First-principles data

| Crystal | Space group | System | Method | Remark | Result |
|---|---|---|---|---|---|
| TiZr4 | R-3m, No. 166 | - | r2SCAN | - | crystal density 6.288 g cm⁻³; mean distance to the closest neighbouring atom 3.015 Å; cell parameter a 4.966 Å; unit cell dimension c 15.31 Å; mean Zr-site bond distance (CN = 8) 3.057 Å |
| InZn | P63/mmc, No. 194 | - | r2SCAN | - | crystal density 7.107 g cm⁻³; mean distance to the closest neighbouring atom 2.678 Å; cell parameter a 4.387 Å; unit cell dimension c 5.051 Å; mean Zn-site bond distance (CN = 8) 2.754 Å |
| BaCdF2H2O2 | Pm, No. 6 | - | r2SCAN | - | crystal density 4.686 g cm⁻³; mean distance to the closest neighbouring atom 1.538 Å; cell parameter a 5.118 Å; cell parameter along the b axis 3.796 Å; unit cell dimension c 5.869 Å; conventional unit-cell parameter β 91.18 ° |
| Ru2RhAl3 | Cmmm | - | r2SCAN | - | crystal density 8.078 g cm⁻³; mean distance to the closest neighbouring atom 2.570 Å; cell parameter a 4.216 Å; cell parameter along the b axis 12.64 Å; unit cell dimension c 2.977 Å; mean Rh-site bond distance (CN = 14) 2.754 Å |
| Ba2Co3S5 | Cmmm | - | r2SCAN | not the ground state | crystal density 4.222 g cm⁻³; mean distance to the closest neighbouring atom 2.427 Å; cell parameter a 4.540 Å; cell parameter along the b axis 24.37 Å; unit cell dimension c 4.348 Å; mean Co-site bond distance (CN = 4) 2.318 Å |
| BeMgTe4Zn2 | P-42m, No. 111 | - | r2SCAN | - | crystal density 4.955 g cm⁻³; mean distance to the closest neighbouring atom 2.568 Å; cell parameter a 6.124 Å; unit cell dimension c 6.026 Å; Zn–neighbour distance averaged over the 4 closest atoms 2.660 Å; Mg–neighbour distance averaged over the 4 closest atoms 2.748 Å |
| AuMoZr2 | Fm-3m, No. 225 | ε_biax = +2% in the (001) plane | r2SCAN | - | crystal density 10.18 g cm⁻³; mean distance to the closest neighbouring atom 2.932 Å; d_min(Au–first shell) 2.932 Å; distance from gold to the furthest atom in its first coordination sphere 2.932 Å; out-of-plane strain normal to (001) -2.256 % |
| NbOFBr2 | C2 | - | r2SCAN+D3(BJ) | - | crystal density 4.106 g cm⁻³; mean distance to the closest neighbouring atom 2.108 Å; cell parameter a 12.53 Å; cell parameter along the b axis 3.904 Å; unit cell dimension c 10.54 Å; conventional unit-cell parameter β 115.5 ° |